We ran r²SCAN+rVV10 on the BaCd(211) surface (space group Pm-3m) (remark: perhaps lowered by a distortion) and found that its surface energy γ is 0.61 J/m2.
We ran r2SCAN meta-GGA on the Sr$_{2}$Cu$_{15}$Zn$_{2}$(11-23) surface (space group R-3m) and found that its surface energy γ is 1.19 J/m2.
We ran r2SCAN meta-GGA on the Cr$_{2}$AlB$_{2}$(061) surface (space group Cmmm) and found that its surface energy γ is 2.43 J/m2.
We ran r2SCAN meta-GGA on the (100) surface of Ag2HgGeS4 (space group Pna21) and found that its surface energy γ is 0.19 J/m2.
When the Ni$_{2}$In$_{3}$(01-11) surface (space group P-3m1) (no spin) is calculated with r2SCAN meta-GGA, the surface energy γ is 1.12 J/m2.
When the (100) surface of CaAlSiO4F (space group C2/c) is calculated with r2SCAN meta-GGA, the surface energy γ is 0.98 J/m2.
We ran r2SCAN meta-GGA on the (213) surface of MnCoSi4 (space group I4/m) and found that its surface energy γ is 1.52 J/m2.
When the (110) surface of BaVS3 (space group Cmc21) is calculated with r2SCAN meta-GGA, the surface energy γ is 0.32 J/m2.
When the ZnBe$_{2}$S$_{3}$(132) surface (space group Fdd2) is calculated with r²SCAN+rVV10, the surface energy γ is 0.78 J/m2.
When the (001) surface of TiWB2 (space group Amm2) is calculated with r2SCAN meta-GGA, the surface energy γ is 3.79 J/m2.
When a (11-20)-oriented surface of Al$_{3}$O$_{3}$(PO$_{4}$) (space group R3m) is calculated with r2SCAN meta-GGA, the surface energy γ is 2.38 J/m2.
When the CaNi$_{2}$Al(111) surface (space group Fm-3m) (no spin) is calculated with r2SCAN meta-GGA, the surface energy γ is 0.68 J/m2.
We ran r2SCAN meta-GGA on the (11-20) surface of Ta2Fe3Ge (space group P63/mmc) and found that its surface energy γ is 2.43 J/m2.
We ran r2SCAN meta-GGA on the Sm$_{3}$Ga$_{2}$Sn$_{3}$(111) surface (space group Cmcm) and found that its surface energy γ is 0.90 J/m2.
We ran r2SCAN meta-GGA on the LaGeH(010) surface (space group Pnma) and found that its surface energy γ is 0.97 J/m2.
When the (211) surface of RhSbS (space group P213) is calculated with r²SCAN+rVV10 (remark: may be polar), the surface energy γ is 1.63 J/m2.